DFT results

Ca₄AsCl₅ (space group Cmmm, orthorhombic) by DFT (r2SCAN) -> magnetization M 0.00 μB/atom
Li₃AlP₂ (space group P-4m2, tetragonal), temperature: 600, doping: 20 by DFT (r2SCAN) -> n-type conductivity mass at 600 K and a doping level of 10²⁰ cm⁻³ 0.43 m_e, N_v*K* for electrons (n = 10²⁰ cm⁻³, T = 600 K) 3.1, n-type PF_max (best axis, 600 K, τ = 10 fs) 24.8 μW/(cm K²), inertial (conductivity) effective mass at 600 K with 10²⁰ holes/cm³ 0.72 m_e, Fermi surface complexity factor at 600 K for a hole concentration of 10²⁰ cm⁻³ 3.6, best-axis power factor S²σ at optimal hole doping at 600 K for a relaxation time of 10 fs 42.7 μW/(cm K²)
K₂PtTe (space group Cmcm, orthorhombic) by r2SCAN+rVV10 -> density 5.61 g/cm³, energy above the lowest-energy combination of other phases 170 meV atom⁻¹, atomisation energy per atom 3.35 eV per atom
V₆GaSi (space group Pm-3, cubic) by DFT (r2SCAN) -> enthalpy of formation -0.37 eV per atom
NaIr₂Si₂ (space group I4/mmm, tetragonal) by a learned potential, harmonic, on a structure that the potential relaxed and DFT didn't -> minimum optical mode frequency at Γ from a machine-learning force field (MLFF, imaginary modes negative) 140 cm^-1, ω_max(Γ) (MLIP, no LO-TO splitting) 475 cm^-1, lowest phonon frequency at cell-doubling wavevectors from a machine-learning potential (negative if imaginary) 59 cm^-1, imaginary soft-mode frequency from an ML potential (most negative value, 0 if none) 0 cm^-1, maximum phonon frequency (machine-learning potential) 475 cm^-1, average vibrational frequency calculated with a machine-learned force field 238 cm^-1
Cs₃PtGe₄ (space group Pmmn, orthorhombic) by r2SCAN+rVV10 -> density 5.30 g/cm³, energy above the lowest-energy combination of other phases 41 meV atom⁻¹, atomisation energy per atom 3.42 eV per atom, electronic density of states at the Fermi level N(E_F) 0.18 per eV per atom
Sc2FeH2 (space group I4/mmm), double counting: fixed, kelvin: 600 by PBEsol+DMFT at 600 K with a fixed double counting -> magnetic-ion contribution to the states at the poorer edge of the DMFT gap (0 if there is no gap or a wide band sets it) 0.0 %
KSb(BF4)F3 (space group R3m) by hybrid DFT (HSE06) -> calculated smallest direct gap 6.98 eV